Computed values

DFT-LDA gives hexagonal CoLi6Pb2 (P-62m) a N(E) within ~0.2 eV of E_F of 0.674 states/eV per atom, a near-E_F spin polarization of -57.74 % and a largest local spin magnetic moment μ_spin of 1.265 Bohr magnetons.